Computed values

At the r2SCAN on HSE06 geometries level, the point defect $\mathrm{Bi_{Zr}}$ in monoclinic ZrO$_2$ (charge 0, spin 1/2, about C1 symmetry, nucleus: Zr with 7 O at 2.05 to 2.28 Å, 3.95 Å from the atom with the most spin) (remark: this charge is never the stable one; the isotropic part lacks core polarization; in a test radical the isotropic part was over 25% off the all-electron value) shows a b(⁹¹Zr) (axial hf coupling, A∥ = a + 2b) of -1.26 MHz.

According to PBEsol on HSE06 geometries, W on Hf's site next to interstitial H in HfZrO4 [Pc] (polar orthorhombic phase, Hf and Zr in alternate (001) planes, charge +1, spin 1, about C1 symmetry, nucleus: Zr with 7 O at 2.03 to 2.27 Å, 3.37 Å from the atom with the most spin) (remark: hardly checked against measurements for such a metal; the isotropic part lacks core polarization) has a b(⁹¹Zr) (axial hf coupling, A∥ = a + 2b) of -0.29 MHz.